Calculated properties

C on O's site next to Ti on Zr's site in monoclinic ZrO2 (space group P21/c) (charge -1, spin 1/2, on the O site with 4 Zr at a mean 2.21 Å, about C1 symmetry, nucleus: Zr with 6 O at 2.04 to 2.32 Å and 1 C at 2.26 Å, 2.26 Å from the atom with the most spin) was studied in hybrid DFT (HSE06) (remark: hardly checked against measurements for such a metal; this charge is never the stable one; the isotropic part lacks core polarization), where its axial hyperfine parameter b of ⁹¹Zr (defined by A∥ = a + 2b) equals -5.38 MHz.